r2SCAN+rVV10 predicts that a-Te30Sb28Ge22Si20 (remark: a learned potential made the glass) has a density of 5.21 g/cm³.

a learned potential gives a-Te72Ge21As7 a density of 5.319 g/cm³, a number density of 28.504 atoms/nm³ and a mean coordination of 2.638.

r2SCAN+rVV10 gives amorphous As49Sb16S22Se13 (remark: a learned potential made the glass) a density of 4.49 g/cm³.

DFT-r2SCAN predicts that amorphous Ni55B39Co6 (remark: a learned potential made the glass) has a density of 7.709 g/cm³, a mean coordination of 11.453, a mean bond length of 2.287 Å and a formation energy of -0.154 eV/atom.

r2SCAN+rVV10 predicts that a-Ga2O3-Ta2O5-HfO2 (molar ratio 30.5:25.8:43.8) (remark: a learned potential made the glass) has a density of 7.28 g/cm³.

DFT-r2SCAN gives amorphous Co82B18 (remark: a learned potential made the glass) a density of 8.416 g/cm³, a mean coordination of 12.25, a mean bond length of 2.414 Å and a formation energy of 0.054 eV/atom.

r2SCAN+rVV10 gives a-Se82Ge13Sb5 (remark: a learned potential made the glass) a density of 4.356 g/cm³, a Young's modulus of 12.903 GPa, a mean coordination of 2.314, a mean bond length of 2.407 Å and a formation energy of -0.057 eV/atom.

a learned potential predicts that amorphous La65Si35 oxynitride with 12% N has a density of 5.261 g/cm³, a number density of 65.367 atoms/nm³ and a mean coordination of the cations of 6.021.

r2SCAN+rVV10 predicts that amorphous Ge37Se49Te14 (remark: a learned potential made the glass) has a density of 4.585 g/cm³, a Young's modulus of 20.392 GPa, a mean coordination of 2.720, a mean bond length of 2.446 Å and a formation energy of -0.137 eV/atom.

a learned potential predicts that amorphous Si69La25Sr6 oxynitride with 34% N has a density of 3.883 g/cm³, a number density of 71.760 atoms/nm³ and a mean coordination of the cations of 4.953.

r2SCAN+rVV10 gives Si23.7B10.5Al4.7O43.4N17.7 glass (remark: a learned potential made the glass) a density of 2.378 g/cm³, a Young's modulus of 97.175 GPa, a mean coordination of the cations of 3.739, a mean bond length of 1.623 Å and a formation energy of -2.257 eV/atom.

r2SCAN+rVV10 predicts that a-Te49Si31Ge20 (remark: a learned potential made the glass) has a density of 4.557 g/cm³, a Young's modulus of 28.696 GPa, a mean coordination of 2.990, a mean bond length of 2.543 Å and a formation energy of 0.061 eV/atom.

r2SCAN+rVV10 predicts that amorphous Ti48Ta25Hf7Te20 oxide (remark: a learned potential made the glass) has a density of 5.56 g/cm³.

DFT-r2SCAN predicts that Co62P24Si14 metallic glass (remark: a learned potential made the glass) has a density of 7.20 g/cm³.

r2SCAN+rVV10 predicts that amorphous Sb39Ge23Te23Se15 (remark: a learned potential made the glass) has a density of 5.596 g/cm³, a Young's modulus of 27.863 GPa, a mean coordination of 2.987, a mean bond length of 2.727 Å and a formation energy of 0.025 eV/atom.

r2SCAN+rVV10 predicts that a-Te77Ge15Sb8 (remark: a learned potential made the glass) has a density of 5.656 g/cm³, a Young's modulus of 21.052 GPa, a mean coordination of 2.528, a mean bond length of 2.781 Å and a formation energy of 0.066 eV/atom.

r2SCAN+rVV10 gives a-Se45Te40Ge10As5 (remark: a learned potential made the glass) a density of 4.94 g/cm³.

r2SCAN+rVV10 predicts that amorphous Al70Si14Hf9La7 oxynitride with 16% N (remark: a learned potential made the glass) has a density of 4.09 g/cm³.

r2SCAN+rVV10 gives a-In2O3-ZnO-SnO2 (27.1 mol% ZnO and 22.6 mol% SnO2, balance In2O3) (remark: a learned potential made the glass) a density of 6.656 g/cm³, a Young's modulus of 106.077 GPa, a mean coordination of the cations of 5.397, a mean bond length of 2.120 Å and a formation energy of -1.744 eV/atom.

r2SCAN+rVV10 predicts that amorphous Zn58Sn30Ga12 oxide (remark: a learned potential made the glass) has a density of 5.92 g/cm³.

DFT-r2SCAN predicts that Cu25Zr75 metallic glass (remark: a learned potential made the glass) has a density of 6.874 g/cm³, a mean coordination of 12.237, a mean bond length of 3.064 Å and a formation energy of 0.028 eV/atom.

r2SCAN+rVV10 predicts that a-Sb54Te46 (remark: a learned potential made the glass) has a density of 5.96 g/cm³.

r2SCAN+rVV10 predicts that a-Ta2O5-SiO2 (molar ratio 57.5:42.5) (remark: a learned potential made the glass) has a density of 5.88 g/cm³.

r2SCAN+rVV10 gives a-Al2O3-SiO2 (molar ratio 73.9:26.1) (remark: a learned potential made the glass) a density of 3.058 g/cm³, a Young's modulus of 140.975 GPa, a mean coordination of the cations of 4.538, a mean bond length of 1.789 Å and a formation energy of -3.167 eV/atom.

r2SCAN+rVV10 gives amorphous SiO2-doped TiO2 (12 mol% SiO2) (remark: a learned potential made the glass) a density of 3.72 g/cm³.

DFT-r2SCAN gives Fe66Co19P15 metallic glass (remark: a learned potential made the glass) a density of 7.44 g/cm³.

r2SCAN+rVV10 gives amorphous Ge24Ga12Se64 (remark: a learned potential made the glass) a density of 4.40 g/cm³.

r2SCAN+rVV10 gives a-TiO2-BaO (molar ratio 78:22) (remark: a learned potential made the glass) a density of 4.341 g/cm³, a Young's modulus of 93.480 GPa, a mean coordination of the cations of 6.250, a mean bond length of 2.211 Å and a formation energy of -3.359 eV/atom.

r2SCAN+rVV10 gives a-Ge45Se25Te18Si12 (remark: a learned potential made the glass) a density of 4.762 g/cm³, a Young's modulus of 37.731 GPa, a mean coordination of 3.137, a mean bond length of 2.500 Å and a formation energy of -0.029 eV/atom.

r2SCAN+rVV10 predicts that a-ZrO2-Ta2O5-La2O3 (molar ratio 77.3:12.3:10.4) (remark: a learned potential made the glass) has a density of 6.18 g/cm³.

r2SCAN+rVV10 gives amorphous Al37Y30Si25La8 oxide (remark: a learned potential made the glass) a density of 3.968 g/cm³, a Young's modulus of 101.926 GPa, a mean coordination of the cations of 5.179, a mean bond length of 2.048 Å and a formation energy of -3.405 eV/atom.

r2SCAN+rVV10 predicts that a-Ta2O5-GeO2-WO3 (molar ratio 25:40:35) (remark: a learned potential made the glass) has a density of 5.696 g/cm³, a Young's modulus of 57.849 GPa, a mean coordination of the cations of 4.988, a mean bond length of 1.873 Å and a formation energy of -2.382 eV/atom.